First-principles data

Task: estimate the r2SCAN meta-GGA result for the 193Ir Mössbauer spectrum of ErIr3B2 (P6/mmm).
Answer: isomer shift at Ir nuclei with respect to a metallic Ir absorber 0.02 mm/s